With MACE-MPA-0 (machine-learned potential), we obtain for Ni3Pt2CoSi6 (No. 99) a lowest optical phonon at the zone centre (negative if imaginary) of 66.70 cm⁻¹.
With MACE-MPA-0 (machine-learned potential), we obtain for Zn2Pt2Sc (No. 123) a lowest optical phonon at the zone centre (negative if imaginary) of 65.66 cm⁻¹.
With PET-OMAD-S+D3(BJ) (machine-learned potential), we obtain for C7H11NO4 (No. 4) (under 4 GPa pressure) a lowest optical phonon at the zone centre (negative if imaginary) of 48.12 cm⁻¹.
Experimentally, unstrained UH2O4 (β, Pbca) has a refractive index of 1.735 (at 589 nm, least principal value). Calculations on UH2O4 (Cmce) (+2% biaxial strain in the (100) plane) with r2SCAN yield a lowest optical phonon at the zone centre (negative if imaginary) of 50.46 cm⁻¹, a mean electronic relative permittivity of 3.707 and a long-wavelength refractive index (mean over directions) of 1.925.